DFT results

nitrogen substituting for oxygen in amorphous InGaZnO₄ generated with a cooling rate of 3 K/ps, O site originally coordinated by Ga (1.84 Å) and two In (2.06 and 2.12 Å) by HSE06 (remark: a learned potential made the glass; not checked against measurements, and a related check on crystals missed; the RPA puts such levels lower in energy; one site in one model) → (+/-) level's depth below the conduction band minimum 1.00 eV